First-principles data

r2SCAN predicts that Mg on Hf's site next to Sr on Hf's site in HfZrO4 in Pc (polar orthorhombic phase, Hf and Zr in alternate (001) planes, charge 0, atom: Sr with 8 O at 2.37 to 3.01 Å, part of the defect) has a QTAIM atomic charge of Sr in the ground state of 1.62 e.